| crystal | space group | functional | principal component of the electric field gradient at the yttrium site [×10²¹ V/m²] | ηQ(Y) | principal component of the electric field gradient at the indium site [×10²¹ V/m²] | ηQ(In) | magnitude of the In quadrupole coupling constant [MHz] | maximum indium nuclear quadrupole resonance (NQR) frequency [MHz] |
|---|---|---|---|---|---|---|---|---|
| Y2Pt2In | Cmmm | DFT (r2SCAN) | 4.37 | 0.48 | -19.4 | 0.27 | 362 | 60.0 |